Calculated properties

Q: What does r2SCAN give for a Ta4Nb3(0001) slab in R-3m (slab thickness = 19.8 Å)?
A: The mean distance to the nearest neighbour is 2.766 Å, the distance between the film's outermost nuclei is 18.26 Å and the shortest distance between two atoms is 2.544 Å.

Q: What does PBEsol give for a Hf4CoAg(110) slab in P4/mmm (slab thickness = 4.5 Å)?
A: The mean distance to the nearest neighbour is 2.611 Å, the distance between the film's outermost nuclei is 2.140 Å and the shortest distance between two atoms is 2.439 Å.

Q: What does r2SCAN give for a BaNi3(10-10) slab in P6_3/mmc (slab thickness = 10.6 Å)?
A: The mean distance to the nearest neighbour is 2.458 Å, the distance between the film's outermost nuclei is 9.533 Å and the shortest distance between two atoms is 2.289 Å.

Task: estimate the r2SCAN result for the (100) surface of Ba2Au in I4/mcm (11.8 Å film).
Answer: mean distance to the nearest neighbour 3.239 Å, distance between the film's outermost nuclei 11.06 Å and shortest distance between two atoms 3.207 Å

Q: What does r2SCAN give for a Mg2Pd2In3(110) slab in C2/m (slab thickness = 7.8 Å)?
A: The mean distance to the nearest neighbour is 2.684 Å, the distance between the film's outermost nuclei is 6.263 Å and the shortest distance between two atoms is 2.595 Å.

Q: What does r2SCAN+rVV10 give for a sheet of Sn2PtSe6 in C2/m (2 layers)?
A: The mean distance to the nearest neighbour is 2.595 Å, the height between the outermost atoms is 9.265 Å and the mean spacing of the layers is 6.037 Å.

Q: What does PBEsol give for a half-Heusler HoAuPb(110) slab (slab thickness = 4.8 Å)?
A: The mean distance to the nearest neighbour is 2.836 Å, the distance between the film's outermost nuclei is 2.613 Å and the shortest distance between two atoms is 2.784 Å.

Q: What does PBEsol give for a (100) film of CuAl8 (about 8 Å thick ({110} on the underlying cubic axes), with Co for the outermost Al)?
A: The mean distance to the nearest neighbour is 2.321 Å, the height between the outermost atoms is 5.929 Å and the distance from a replaced site to the nearest atom of the rest of the film is 2.238 Å.

Q: What does PBEsol give for a slab model of the (10-10) surface of VMoSi (roughly 12 angstroms thick, using the ordered phase's crystallographic axes, outermost vanadium atoms replaced by niobium)?
A: The mean distance to the nearest neighbour is 2.463 Å, the height between the outermost atoms is 9.895 Å and the distance from a replaced site to the nearest atom of the rest of the film is 2.495 Å.

Q: What does r2SCAN give for a ScNbRuRh(110) slab in F-43m (slab thickness = 8.9 Å)?
A: The mean distance to the nearest neighbour is 2.630 Å, the distance between the film's outermost nuclei is 7.333 Å and the shortest distance between two atoms is 2.515 Å.

Q: What does r2SCAN give for a FrNa2Bi(010) slab in Pmmn (slab thickness = 7.6 Å) (remark: doubtful)?
A: The mean distance to the nearest neighbour is 3.368 Å.

Task: estimate the PBEsol result for a slab model of the (001) surface of Ti5Ru6As (roughly 13 angstroms thick, using the ordered phase's crystallographic axes, outermost titanium atoms replaced by manganese).
Answer: mean distance to the nearest neighbour 2.528 Å, height between the outermost atoms 10.74 Å and distance from a replaced site to the nearest atom of the rest of the film 2.608 Å

Q: What does r2SCAN give for a NiAu2Zn(110) slab in P4mm (slab thickness = 8.1 Å)?
A: The mean distance to the nearest neighbour is 2.504 Å, the distance between the film's outermost nuclei is 6.415 Å and the shortest distance between two atoms is 2.364 Å.

Q: What does r2SCAN give for a Mg2ScZn(100) slab in I4/mmm (slab thickness = 6.8 Å)?
A: The mean distance to the nearest neighbour is 2.859 Å, the distance between the film's outermost nuclei is 4.681 Å and the shortest distance between two atoms is 2.734 Å.

Task: estimate the r2SCAN result for a VPd2Zn(110) slab in P4/mmm (slab thickness = 5.8 Å).
Answer: mean distance to the nearest neighbour 2.578 Å, distance between the film's outermost nuclei 4.311 Å and shortest distance between two atoms 2.457 Å

Q: What does r2SCAN give for a Sr2IrGe(110) slab in Amm2 (slab thickness = 9.5 Å)?
A: The mean distance to the nearest neighbour is 2.736 Å, the distance between the film's outermost nuclei is 7.987 Å and the shortest distance between two atoms is 2.360 Å.